Calculated properties

Formula & Case & Theory & Energy of mixing from SnGeSe4 and SnGeS4 as such sheets [meV/atom] \\
\hline
Sn2Ge2SeS7 & sheet & PBEsol & 0.830 \\